DFT results

Sc6Se3S4 (R3) by revTPSS → net magnetization 0.00 Bohr magnetons per atom
Al₄Na₁₁KF₂₄ (P1) by r2SCAN → net magnetization 0.00 Bohr magnetons per atom
GaSi₂P (I-42d) by r2SCAN → net magnetization 0.00 Bohr magnetons per atom
Sr₄Be₂Al₆O₂₇B₈ (R32) by r2SCAN → net magnetization 0.00 Bohr magnetons per atom
CdZnInOF5 (Pna21) by r2SCAN+rVV10 → net magnetization 0.00 Bohr magnetons per atom
GaZn₃SbTe₃ (Pmm2) by r2SCAN+rVV10 → net magnetization 0.00 Bohr magnetons per atom
Cu₂O (Pn-3m) by r2SCAN → net magnetization 0.00 Bohr magnetons per atom
TiTl₂O₃ (Pnma) by r2SCAN+rVV10 → net magnetization 0.00 Bohr magnetons per atom
TaTi₂ (P6/mmm) by r2SCAN+rVV10 → net magnetization 0.00 Bohr magnetons per atom
Ba4GeSb4 (P-43n) by r2SCAN+rVV10 → net magnetization 0.00 Bohr magnetons per atom
Bi5Ga4O11 (Pmc21) by r2SCAN+rVV10 → net magnetization 0.00 Bohr magnetons per atom
Sn₅InIr₄TiSc₄Li₅ (I-4) by r2SCANh → net magnetization 0.00 Bohr magnetons per atom
ZnCd₂HgSb₄ (P2₁) by r2SCANh → net magnetization 0.00 Bohr magnetons per atom
BeZr₃B₅ (P2/m) by r2SCAN → net magnetization 0.00 Bohr magnetons per atom
Cd₅Hg₃As₄Br₄ (Pmm2) by r2SCAN+rVV10 → net magnetization 0.00 Bohr magnetons per atom
VFeO₃ (R3c) by r2SCAN+U → net magnetization 0.00 Bohr magnetons per atom; vs lab value: VFeO3 (phase not stated): saturation moment per atom 0.03 μB (4.2 K, at 11 kG, weak net moment, vibrating coil magnetometer)
ZnNi₂Mn₃ (C2/m) by r2SCAN → net magnetization 0.00 Bohr magnetons per atom
Zn3ZrTi2N6 (Cc) by r2SCANh → net magnetization 0.00 Bohr magnetons per atom
Bi₃Pt₂IrMg₃ (P3m1) by r2SCAN+rVV10 → net magnetization 0.00 Bohr magnetons per atom
tetragonal TaO₅P by r2SCAN+rVV10 → net magnetization 0.00 Bohr magnetons per atom
NiCa₂LiN₂ (P4₂/mnm) by r2SCAN → net magnetization 0.17 Bohr magnetons per atom
stannite CuZn2GaSe4 (I-42m) by r2SCAN → net magnetization 0.00 Bohr magnetons per atom
Co₄HfYb (F-43m) by r2SCAN → net magnetization 0.74 Bohr magnetons per atom
Pt₅Mn (Cmmm) by r2SCAN (remark: the magnetic order is undecided) → net magnetization 0.87 Bohr magnetons per atom
Zn11SiSb10 (P1) by r2SCAN → net magnetization 0.00 Bohr magnetons per atom
Sn2Sb (I41/amd) by r2SCAN+rVV10 → net magnetization 0.00 Bohr magnetons per atom
AgLaO₂ (P6₃/mmc) by r2SCAN → net magnetization 0.00 Bohr magnetons per atom
Ag₅Sb₂ (R-3m) by rev-vdW-DF2 → net magnetization 0.00 Bohr magnetons per atom
InAlSe2 (I4/mcm) by r2SCAN+rVV10 → net magnetization 0.00 Bohr magnetons per atom
half-Heusler IrTiSb by optB86b-vdW → net magnetization 0.00 Bohr magnetons per atom
Lu2CrThO8 (P-42m) by r2SCAN → net magnetization 0.00 Bohr magnetons per atom
Zn₃Ag (Pmm2) by r2SCAN → net magnetization 0.00 Bohr magnetons per atom